According to PET-OMat-S (machine-learned potential), a (0 1 0)-oriented intermetallic Ba$_{8}$ZnGa$_{2}$ surface (C2/m) (8.6 Å thick film) has a surface energy of 0.25 J m-2.
According to r2SCAN+D3(BJ), Sb$_{2}$AsTeS (C2/m) has a ⟨d$_{NN}$⟩ for S of 2.432 Å and a ⟨d$_{NN}$⟩ for Te of 2.819 Å.
According to r2SCAN, a neutral N interstitial in Ti2V2C3N (R-3m) (32-atom cell) has an electronic DOS in a window of about ±0.4 eV centered on the Fermi energy of 0.371 states/eV per atom.
At the r2SCAN level, a Br-on-Se substitution in Zn$_{4}$CdS$_{4}$Se (I$\bar{4}$m2) (1/5 substitution) shows a substitution energy E$_{sub}$ of 1.60 eV.